DFT results

the gas-phase protolysis IrF6 + CH3CH2OH → Ir(CH3CH2O)F5 + HF by transition-state theory with Eckart tunneling on r²SCAN-D4//ωB97X-D3(BJ) (remark: the same calculation in ωB97M-V missed its lab check on rates; strong spin-orbit coupling is left out) => log10 of the rate constant in cm³ molecule⁻¹ s⁻¹ (100 °C, high-pressure limit) -29.9, log10 of the rate constant in cm³ molecule⁻¹ s⁻¹ (200 °C, high-pressure limit) -26.2, log10 of the rate constant in cm³ molecule⁻¹ s⁻¹ (300 °C, high-pressure limit) -23.8, log10 of the rate constant in cm³ molecule⁻¹ s⁻¹ (400 °C, high-pressure limit) -22.1